{"compound": "Sr₆GaN₅", "space_group": "P6₃/mcm", "method": "DFT-r2SCAN", "vibrational free energy (50 K) [meV/atom]": 43, "vibrational free energy (100 K) [meV/atom]": 39, "vibrational free energy (200 K) [meV/atom]": 23, "vibrational free energy (298 K) [meV/atom]": -2, "vibrational free energy (600 K) [meV/atom]": -121, "vibrational free energy (1000 K) [meV/atom]": -337}
{"compound": "Ag₂HgSiSe₂S₂", "space_group": "C2", "method": "DFT-r2SCAN", "formation energy [eV per atom]": -0.37}
{"compound": "CuZn₂AlTe₄", "space_group": "I-42m", "method": "r2SCAN + spin-orbit coupling", "undoped conductivity over relaxation time (a, 900 K) [×10¹⁸ per Ω m s]": 0.00038, "undoped conductivity over relaxation time (c, 900 K) [×10¹⁸ per Ω m s]": 0.00034}
{"compound": "W3MoSe2S6", "space_group": "P3m1", "system": "at 600 K", "method": "r2SCAN+rVV10", "cubic forces at classical thermal displacements percent of harmonic": 17, "four phonon percent of heat carrying phonons scattering": 7, "tunnelling percent of conductivity": 0.00}